DFT results

We ran rVV10 on Sb substituting for Nb in 1T-NbS2 (P-3m1) (1 in 9) and found that its density of states N(E) averaged over approximately E$_{F}$ ± 0.4 eV is 0.490 states/eV per atom.

We ran DFT-HSE06 on La on the Ba site (6-fold site) in rhombohedral Ba$_{4}$HfO$_{6}$ (R$\bar{3}$c, #167) (substitution level 1/16) (remark: doubtful: the cells may be in different spin or electronic states, so their differences needn't come from the stated change) and found that its calculated largest eigenvalue gap in the neighborhood of the Fermi level is 4.158 eV.

When a neutral Sr vacancy in Sr2InSbO6 (C2/m) (30-atom cell, from the pure elements) is calculated with DFT-r2SCAN, the formation enthalpy is 10.09 eV.

When the (110) surface of YPd2Sn (Fm-3m) (9.5 Å film) is calculated with HISS, the calculated energy band gap is 0.00 eV. Experimentally, bulk YPd2Sn (D0_3 (BiF3 type), Fm-3m) has a band gap of 0 eV (a metal, no gap).